DFT results

Formula, Case, Method, Remark, Result
clean (111) surface of CuO, "reaction Cu(Me2amd)* + H(Me2amd)(g) → Cu(Me2amd)2* + H* (on O) (Me2amd = N,N'-dimethylacetamidinate) at a top Cu atom (originally bonded to 3 O), simulation cell with a 1.39 nm² cross-section parallel to the surface", HSE06-D3(BJ)//r2SCAN+rVV10, not checked against measurements; a state may be metastable; crowded by its periodic images; r2SCAN+rVV10 distorts this crystal's cell, reaction energy of the ligand's uptake -0.64 eV
zincite (ZnO), "Ni_Zn defect, charge 0, spin 1, about Cs symmetry, nucleus: Ni with 4 O at 1.96 to 1.99 Å, part of the defect and with the most spin", DD-PBE0 on HSE06 geometries, "transition-metal guests' couplings missed their lab check; much of the isotropic part may be the PAW potential's error; the orbital term is left out, and may be large", isotropic ⁶¹Ni hyperfine coupling a 59.2 MHz
amorphous In-Ga oxide (In:Ga = 1:5), "O atom (bonded to 1 In and 2 Ga; 3.52 Å from the defect) at interstitial H (charge +1; as a hydroxyl; nearest metals Ga at 2.3 Å, Ga at 2.5 Å, In at 2.8 Å, Ga at 2.8 Å and In at 3.3 Å)", DFT-r2SCAN, "not checked against measurements; a learned potential made the glass; includes a lasting rearrangement of the glass; without the cell's charged background, about 0.2 eV higher per unit of positive charge; with the core hole its sign may differ", initial-state O 1s binding-energy shift (relative to its element's mean in the defect-free film) -0.22 eV; initial-state O 1s binding-energy shift (relative to the same atom without the defect) -0.20 eV
a-In-Ga-O (cation ratio In:Ga = 3:1), "In atom (bonded to 6 O; 2.94 Å from the defect) at an O vacancy holding two H (charge +2; as one H on metal and a hydroxyl; the missing O was bonded to 4 In; nearest metals In at 2.2 Å, In at 2.2 Å, In at 2.2 Å, In at 2.7 Å and In at 3.8 Å)", DFT-r2SCAN, "such values missed their lab check, which had only other elements; a learned potential made the glass", quadrupole coupling C_Q of ¹¹⁵In 165 MHz; field-gradient asymmetry η 0.36